Computed values

cubic CrN
functional: DFT (PBE)
remark: not the ground state
mass density: 6.148 g/cm^3
nearest-neighbor distance averaged over all atoms: 2.073 Å
lattice parameter a: 4.147 Å
average nearest-neighbor distance at the 6-coordinate Cr site: 2.073 Å
experiment: density = 6.1 g/cm³ (NaCl type, X-ray density, X-ray powder diffraction), a = 4.14 Å (fcc metal lattice, 298 K)

Ta5Nb (Pmmm)
functional: DFT (PBE)
mass density: 14.86 g/cm^3
nearest-neighbor distance averaged over all atoms: 2.764 Å
lattice parameter a: 2.787 Å
unit cell dimension b: 4.809 Å
lattice parameter c: 8.315 Å
average nearest-neighbor distance at the 12-coordinate Ta site: 2.997 Å